Calculated properties

- half-Heusler ScAuSn (F-43m): HSE06 calculated E_gap 0.30 eV